Crystal, Symmetry, Functional, Result
Rb3V2Cl2F5, #139, r2SCAN+U, minimum V–F interatomic distance 2.07 Å; minimum V–Cl interatomic distance 2.52 Å; minimum Rb–F interatomic distance 2.95 Å
Li4Dy3BiS8, #166, r2SCAN, minimum Li–S interatomic distance 2.70 Å; minimum Dy–S interatomic distance 2.74 Å; minimum Bi–S interatomic distance 2.79 Å
AgPd2Te4, #10, r2SCAN+rVV10, minimum Pd–Te interatomic distance 2.67 Å; minimum Ag–Pd interatomic distance 2.80 Å
Rb3BaMg2F9, #164, r2SCAN, minimum Mg–F interatomic distance 1.97 Å; minimum Ba–F interatomic distance 2.53 Å; minimum Rb–F interatomic distance 2.86 Å